DFT results

Within r2SCAN, Mg$_{2}$NaKF$_{6}$ (R3) is found to have an E$_{f}$ of -3.52 eV atom⁻¹. Within r²SCAN+rVV10, Au$_{3}$Lu (Pmmn) is found to have an integrated solar absorptance A$_{sol}$ of an optically flat surface of 35 %, a plasmonic quality factor −ε$_{1}$/ε$_{2}$ at 633 nm of 0.49 and a 633 nm reflectivity of 63 %. K4Ba5W7O28 (P-4) was studied in r2SCAN, where its atomic volume equals 17.7 Å³/atom. Within derived from HSE06 and from r²SCAN's bands fitted to HSE06's (with spin-orbit coupling), Cs3Nb2Cl15 (P-1) (temperature: 300, bands: hse06, carriers: holes, doping: 19) is found to have a bandgap calculated with spin–orbit coupling (SOC) of 2.94 eV. PbBr$_{3}$ (R-3) was studied in r2SCAN, where its net magnetization equals 0.00 μ_B/atom. Within r²SCAN+rVV10, WNbO$_{2}$Cl$_{4}$ (C2/m) is found to have a mass density of 4.81 g cm⁻³, a decomposition energy ΔE$_{d}$ (compound minus competing phases) of 10 meV/atom, a cohesive energy of 5.10 eV atom⁻¹ and a N(E$_{F}$) of 0.24 per eV per atom. Within HSE06, Tl$_{2}$ZrCl$_{6}$ (thallium zirconium chloride) (P2$_{1}$/c) is found to have a computed energy gap of 4.34 eV. Within G0W0 with spin-orbit coupling, BaHg2O2 (Cmcm) is found to have a computed energy gap of 2.91 eV. Mg2In2S5 (P-3m1) was studied in optB86b-vdW, where its net magnetization equals 0.00 μ_B/atom. WNb$_{3}$ScSe$_{8}$ (P6$_{3}$/mmc) was studied in r2SCAN, where its low-frequency dielectric constant equals 16.9. Within r²SCAN+rVV10, TlMgCl3 (P63/mmc) is found to have a mass density of 4.55 g cm⁻³, a decomposition energy ΔE$_{d}$ (compound minus competing phases) of 16 meV/atom and a cohesive energy of 3.46 eV atom⁻¹. NaAsF6 (R-3) was studied in PBE0, where its E$_{f}$ equals -2.51 eV atom⁻¹. Within PBEsol, Al$_{2}$CaC$_{2}$ (P-3m1) is found to have a low-frequency dielectric constant of 19.6. Within r2SCAN, YS2 (P4/nmm) is found to have a computed energy gap of 0.00 eV. KAlTiO4 (P63) was studied in r2SCAN, where its atomic volume equals 16.0 Å³/atom. K3V5O14 (P31m) was studied in at 0 K, r²SCAN, where its largest linear electro-optic coefficient at constant strain equals 15.67 pm/V, its constant-strain EO figure of merit n³r in the most favorable direction equals 117.2 pm/V and its largest clamped electro-optic figure of merit n³r/ε with ε along the field equals 8.60 pm/V. Pb$_{4}$Li$_{3}$ (P4/mmm) was studied in r2SCAN, where its spectral width of the transparent region above the lowest plasmon frequency equals 0.00 eV, its bandwidth of hyperbolic dispersion equals 0.00 eV, its C*$_{ab}$ equals 1, its lightness L* equals 98, its a* equals 0.00 and its CIE b* equals 1. Al$_{3}$Pt$_{2}$Si (Pn-3m) was studied in r²SCAN+rVV10, where its E$_{f}$ equals -0.86 eV atom⁻¹. GaInBeF$_{4}$ (Pnma) was studied in r2SCAN, where its mass density equals 3.88 g cm⁻³, its decomposition energy ΔE$_{d}$ (compound minus competing phases) equals 117 meV/atom and its cohesive energy equals 4.28 eV atom⁻¹. Within r2SCAN, Al$_{2}$CaSi$_{2}$ (P-3m1) is found to have an E$_{f}$ of -0.36 eV atom⁻¹. AuNa$_{2}$As (Cmcm) (gap: G0W0, wavelength: 589, thickness: 100) was studied in r²SCAN with independent particles and G0W0's gap, where its spread in the absorption edge across light polarizations equals 0.60 eV, its absorption coefficient at 589 nm equals 23.26 per μm, its maximum theoretical power conversion efficiency (PCE) of a solar absorber layer 100 nm thick equals 24.0 % and its high-frequency dielectric constant ε$_{∞}$ in the independent-particle approximation equals 11.42. Sr2ZnO3 (Cmc21) was studied in r2SCAN, where its E$_{f}$ equals -2.44 eV atom⁻¹. Cu$_{2}$Si$_{3}$P$_{5}$ (C2) was studied in r2SCAN, where its net magnetization equals 0.00 μ_B/atom. SnZnSrSe$_{4}$ (Ama2) was studied in r²SCAN+rVV10, where its E$_{f}$ equals -1.09 eV atom⁻¹. Within r2SCAN, BaPtBi (P-6m2) is found to have an atomic volume of 31.4 Å³/atom. Within HSE06, YLiSe$_{2}$ (R3m) is found to have a computed energy gap of 1.31 eV. Within an independent-particle absorption spectrum (r²SCAN, shifted to HSE06's gap), Ag$_{3}$KO$_{2}$ (Fd-3m) is found to have a high-frequency dielectric constant ε$_{∞}$ in the independent-particle approximation of 6.01, a static birefringence Δn (IPA) of 0.000, an index of refraction n(λ → ∞) at the independent-particle level of 2.45, a spread in the absorption edge across light polarizations of 0.00 eV and a computed offset of the absorption edge above E$_{g}$ of 0.29 eV. Within an independent-particle absorption spectrum (r²SCAN+rVV10, shifted to HSE06's gap), Au$_{2}$PdCl$_{4}$ (I4/m) is found to have an optical birefringence at 589 nm of 0.190, an index of refraction at 589 nm of 2.25 and a computed offset of the absorption edge above E$_{g}$ of 0.41 eV. Within HSE06, Ca$_{5}$Sb$_{3}$H (P6$_{3}$/mcm) (spin-paired calculation) is found to have an E$_{f}$ of -1.08 eV atom⁻¹. Within r2SCAN, RbNaSiO3 (Pna21) is found to have a low-frequency dielectric constant of 7.1. cubic perovskite BaNbO3 (Pm-3m) was studied in anisotropic Eliashberg theory in r²SCAN, where its Tc within anisotropic Migdal-Eliashberg theory at the r2SCAN level equals 0.0 K. Within r²SCAN+rVV10, LiSbSi$_{2}$O$_{6}$ (C2/c) is found to have a net magnetization of 0.00 μ_B/atom.